Calculated properties

Si(100) on BaO(100)
functional: r2SCAN+rVV10 with HSE06 band edges
hole barrier from Si into BaO: 2.41 eV
electron barrier from BaO into Si: 0.294 eV

Fm-3m MgSe(100) on P31c Si3N4(10-10)
functional: r2SCAN+rVV10 with HSE06 band edges
hole barrier from MgSe into Si3N4: 1.61 eV
electron barrier from Si3N4 into MgSe: -2.00 eV

tetragonal GeO2(100) on Mg2NF(001)
functional: r2SCAN+rVV10 with HSE06 band edges
hole barrier from GeO2 into Mg2NF: -2.07 eV
electron barrier from Mg2NF into GeO2: -1.99 eV

ZnTe(100) on SrTiO3(100)
functional: r2SCAN+rVV10 with HSE06 band edges
hole barrier from ZnTe into SrTiO3: 2.06 eV
electron barrier from SrTiO3 into ZnTe: 0.763 eV

Pa-3 PtP2(110) on Pmc21 AlInN2(100) [wurtzite (11-20)]
functional: r2SCAN+rVV10 with HSE06 band edges
hole barrier from PtP2 into AlInN2: 0.793 eV
electron barrier from AlInN2 into PtP2: 0.0351 eV

SiO2(101) [P41212] on rhombohedral MoS2(0001)
functional: r2SCAN+rVV10 with HSE06 band edges
hole barrier from SiO2 into MoS2: -3.75 eV
electron barrier from MoS2 into SiO2: 2.39 eV

SrO(100) on KF(100)
functional: r2SCAN+rVV10 with HSE06 band edges
hole barrier from SrO into KF: 3.48 eV
electron barrier from KF into SrO: -0.146 eV

P-3m1 Ho2O2Se(01-11) on P2/c GdTaO4(001)
functional: r2SCAN+rVV10 with HSE06 band edges
remark: 4f levels left out
hole barrier from Ho2O2Se into GdTaO4: 2.86 eV
electron barrier from GdTaO4 into Ho2O2Se: 0.224 eV